DFT results

nickel (Fm-3m), interstitial Br diffusion, ferromagnetic phase, highest saddle-point configuration of the 3D diffusion pathway, 4 Ni in the first shell of Br by RPBE → shortest bromine-nickel distance 2.09 angstrom, shortest distance from Br to any Ni site of the undistorted host lattice 1.47 angstrom, jump length of Br 1.17 angstrom